{"formula": "(di-sec-butylamino)silane adsorbed on α-cristobalite SiO2(101) with 4.9 single silanols per nm²", "case": "coverage 0.61 × 10¹⁴ cm⁻², molecular state", "xc": "RPBE-D3//r²SCAN+rVV10", "remark": "the same calculation in r2SCAN+rVV10 missed its lab check", "adsorption energy (negative if bound) [eV]": -0.65}